At the RPBE//rev-vdW-DF2 level, the reaction RhCp(CO)2* → RhCp(CO)* + CO* on Rh(211) (remark: a bond is so stretched that an adsorbate may be little more than its pieces; a lower path, on which other bonds change too, may exist; the barrier may be far too high, as the path may not begin at the reactant's lowest pose; it probably has a faster way to split) shows an intrinsic activation energy of the surface step, from the adsorbed reactant of 0.89 eV.

According to r2SCAN+rVV10//rev-vdW-DF2, the decomposition of surface-bound SiF<sub>2</sub>(CH<sub>3</sub>)<sub>2</sub> to surface-bound SiF(CH<sub>3</sub>)<sub>2</sub> and fluorine adatom on Ru(0001) (remark: the same calculation in rev-vdW-DF2 missed its lab check; DFT didn't follow the whole path) has an intrinsic activation energy of the surface step, from the adsorbed reactant of 0.72 eV and an energy of the activated complex relative to the reactant in the gas phase of 0.15 eV.

According to r2SCAN+rVV10//rev-vdW-DF2, breakdown of Mo(C<sub>6</sub>H<sub>6</sub>)<sub>2</sub> already adsorbed on molybdenum (321) into Mo(C<sub>6</sub>H<sub>6</sub>)* and C<sub>6</sub>H<sub>6</sub>* (remark: the same calculation in rev-vdW-DF2 missed its lab check; DFT didn't follow the whole path) has an intrinsic activation energy of the surface step, from the adsorbed reactant of 0.20 eV and an energy of the activated complex relative to the reactant in the gas phase of -5.20 eV.

At the r2SCAN+rVV10//rev-vdW-DF2 level, the reaction AlH2(iPr-amd)* → AlH2* + iPr-amd* on Al/Ni-terminated NiAl(110) (iPr-amd: N,N'-diisopropylacetamidinate) (remark: the same calculation in rev-vdW-DF2 missed its lab check; a much lower path may exist; further bonds break past the saddle) shows an intrinsic activation energy of the surface step, from the adsorbed reactant of 3.26 eV and an energy of the activated complex relative to the reactant in the gas phase of 0.52 eV.

At the optB88-vdW//rev-vdW-DF2 level, SiBrI<sub>2</sub>* → SiBrI* + I* on the Si-terminated Mo<sub>3</sub>Si(110) surface (remark: the same calculation in rev-vdW-DF2 missed its lab check) shows an intrinsic activation energy of the surface step, from the adsorbed reactant of 0.18 eV.

According to optB88-vdW//rev-vdW-DF2, Rh(CH<sub>3</sub>CH(CH<sub>2</sub>)CH<sub>3</sub>)(PF<sub>3</sub>)<sub>2</sub>* → Rh(PF<sub>3</sub>)<sub>2</sub>* + CH<sub>3</sub>CH(CH<sub>2</sub>)CH<sub>3</sub>* on the Al/Rh-terminated RhAl(110) surface (remark: the same calculation in rev-vdW-DF2 missed its lab check) has an intrinsic activation energy of the surface step, from the adsorbed reactant of 0.53 eV.

At the rev-vdW-DF2 level, the reaction AlH3(N(CH3)3)* → AlH3* + N(CH3)3* on Al-terminated θ-CuAl2(001) precovered with 21.9 Cu per nm² (slab area 1.46 × 10⁻¹⁴ cm² per cell) (remark: this method missed its lab check on clean surfaces' barriers; the surface itself rearranges; the layer rearranges into a lower form than its reference; an adsorbed state may be short-lived; it may split as it lands; the layer has a lower arrangement that the search missed; the barrier may be far too high, as the path may not begin at the reactant's lowest pose; counts from the reactant's rearranged layer; the top may be too high, as its layer is in a higher form than the reactant's; the layer is metastable) shows an intrinsic activation energy of the surface step, from the adsorbed reactant of 1.25 eV.

According to optB88-vdW//rev-vdW-DF2, Ni(CO)<sub>2</sub>* → Ni(CO)* + CO* on Si-terminated NiSi<sub>2</sub>(111) (remark: the same calculation in rev-vdW-DF2 missed its lab check) has an intrinsic activation energy of the surface step, from the adsorbed reactant of 0.79 eV.

At the r2SCAN+rVV10//rev-vdW-DF2 level, the reaction Ti(CH3CH(CH3)O)3(CH3C(CH3)O)* → Ti(CH3CH(CH3)O)3* + CH3C(CH3)O* on N/Ti-terminated TiN(100) (remark: the same calculation in rev-vdW-DF2 missed its lab check) shows an intrinsic activation energy of the surface step, from the adsorbed reactant of 1.95 eV.

At the RPBE//rev-vdW-DF2 level, IrO* dissociation to Ir* and O* on the Ir(211) surface (remark: the barrier may be too low, as DFT didn't follow the whole path) shows an intrinsic activation energy of the surface step, from the adsorbed reactant of 1.34 eV.

At the rev-vdW-DF2 level, the TaN(10-11) surface reaction Ta(NH<sub>3</sub>)Cl<sub>3</sub>* → Ta(NH<sub>3</sub>)Cl<sub>2</sub>* + Cl* (ε phase, N-terminated slab) (remark: this method missed its lab check) shows an intrinsic activation energy of the surface step, from the adsorbed reactant of 0.24 eV.

At the r2SCAN+rVV10//rev-vdW-DF2 level, the reaction Ru(tmm)(CO)3* → Ru(CH2C(CH)CH2)(CO)3* + H* on Al-terminated RuAl(100) precovered with 1.9 tmm per nm² (1.61 nm² cell, tmm: trimethylenemethane) (remark: the same calculation in rev-vdW-DF2 missed its lab check on clean surfaces' barriers) shows an intrinsic activation energy of the surface step, from the adsorbed reactant of 1.20 eV and a TS energy shift, covered minus clean surface, gas-referenced of -0.10 eV.